amorphous InGaZnO4 of low density (4.75 g/cm³), O vacancy (charge +1; the missing O was bonded to 2 In and 1 Ga; nearest metals Ga at 1.7 Å, In at 2.0 Å, In at 2.3 Å, Ga at 3.3 Å and Zn at 3.8 Å) by HSE06 on r2SCAN geometries (remark: not checked against measurements; a learned potential made the glass; this form is never the stable one in HSE06) => rms width of the whole ESR spectrum from In, Ga and H hyperfine coupling 127.9 mT, rms EPR linewidth ΔB_rms (whole pattern, In, Ga and H hyperfine structure, top-contributing nucleus left out) 39.7 mT, PR_spin (fraction of cell, ≈170 atoms) 0.059